Simulation summary

Y₃(SeO₃)₄F (space group #173)
functional: DFT-r2SCAN
constant-volume specific heat capacity at 298 K: 0.484 kJ/(kg K)

Ag₂MnGeS₄ (space group #82)
functional: DFT-r2SCAN
constant-volume specific heat capacity at 298 K: 0.387 kJ/(kg K)

MnScO3 (space group P21/c)
functional: r2SCAN+U
constant-volume specific heat capacity at 298 K: 0.642 kJ/(kg K)

calcium ferrite-type CaAl₂O₄ (space group #62)
functional: DFT-r2SCAN
constant-volume specific heat capacity at 298 K: 0.762 kJ/(kg K)

YScCF₂ (space group #156)
functional: DFT-r2SCAN
constant-volume specific heat capacity at 298 K: 0.565 kJ/(kg K)

strontium metaborate (SrB₂O₄) (space group #14)
functional: DFT-r2SCAN
constant-volume specific heat capacity at 298 K: 0.563 kJ/(kg K)

SrZn₂F₆ (space group #162)
functional: DFT-r2SCAN
constant-volume specific heat capacity at 298 K: 0.594 kJ/(kg K)

Mg₂OSe (space group #59)
functional: DFT-r2SCAN
constant-volume specific heat capacity at 298 K: 0.586 kJ/(kg K)

Na₄SnSe₄ (space group #114)
functional: r2SCAN+rVV10
constant-volume specific heat capacity at 298 K: 0.409 kJ/(kg K)

Sn₃GeS₄ (space group #6)
functional: r2SCAN+rVV10
constant-volume specific heat capacity at 298 K: 0.338 kJ/(kg K)

Ba₂SeS (space group #166)
functional: r2SCAN+rVV10
constant-volume specific heat capacity at 298 K: 0.251 kJ/(kg K)

koettigite (Zn₃(AsO₄)₂·8H₂O)
functional: r2SCAN+rVV10
constant-volume specific heat capacity at 298 K: 0.791 kJ/(kg K)

Sr6Te5Se (space group C2/m)
functional: r2SCAN+rVV10
constant-volume specific heat capacity at 298 K: 0.236 kJ/(kg K)

caesium chromate (Cs₂CrO₄) (space group #62)
functional: DFT-r2SCAN
constant-volume specific heat capacity at 298 K: 0.361 kJ/(kg K)

strontium manganese diphosphate (SrMnP₂O₇) (space group #14)
functional: r2SCAN+U
constant-volume specific heat capacity at 298 K: 0.581 kJ/(kg K)

NaAgZr2F11 (space group P-1)
functional: DFT-r2SCAN
constant-volume specific heat capacity at 298 K: 0.611 kJ/(kg K)

PtSe₂F (space group #2)
functional: r2SCAN+rVV10
constant-volume specific heat capacity at 298 K: 0.248 kJ/(kg K)

Ba2Zn2O2TeSe (space group P3m1)
functional: DFT-r2SCAN
constant-volume specific heat capacity at 298 K: 0.285 kJ/(kg K)

Zn₅TeSe₄ (space group #119)
functional: DFT-r2SCAN
constant-volume specific heat capacity at 298 K: 0.308 kJ/(kg K)

olivine-type NaErGeO₄
functional: DFT-r2SCAN
constant-volume specific heat capacity at 298 K: 0.413 kJ/(kg K)

WMoSe₄ (space group #187)
functional: r2SCAN+rVV10
constant-volume specific heat capacity at 298 K: 0.231 kJ/(kg K)

BaGd₂Se₄ (space group #62)
functional: r2SCAN+rVV10
constant-volume specific heat capacity at 298 K: 0.221 kJ/(kg K)

Rb₂P₂S₆ (space group #71)
functional: r2SCAN+rVV10
constant-volume specific heat capacity at 298 K: 0.508 kJ/(kg K)

Sr₃Te₂S (space group #164)
functional: r2SCAN+rVV10
constant-volume specific heat capacity at 298 K: 0.264 kJ/(kg K)

Ca₂VO₄Cl (space group #57)
functional: DFT-r2SCAN
constant-volume specific heat capacity at 298 K: 0.683 kJ/(kg K)

calcium carbodiimide (CaCN₂) (space group #166)
functional: DFT-r2SCAN
constant-volume specific heat capacity at 298 K: 0.843 kJ/(kg K)

Zn₃SeS₂ (space group #9)
functional: DFT-r2SCAN
constant-volume specific heat capacity at 298 K: 0.405 kJ/(kg K)

Sr₂CaTeO₆ (space group #148)
functional: DFT-r2SCAN
constant-volume specific heat capacity at 298 K: 0.450 kJ/(kg K)

LaFeN2 (space group P3121)
functional: DFT-r2SCAN
constant-volume specific heat capacity at 298 K: 0.361 kJ/(kg K)

Pb3(AsO4)2 (space group P21/c)
functional: DFT-r2SCAN
constant-volume specific heat capacity at 298 K: 0.285 kJ/(kg K)

C₂H₈Li₂N₈O₈ (space group #15)
functional: r2SCAN+rVV10
constant-volume specific heat capacity at 298 K: 1.24 kJ/(kg K)

Ho₃CuSiS₇ (space group #173)
functional: DFT-r2SCAN
constant-volume specific heat capacity at 298 K: 0.329 kJ/(kg K)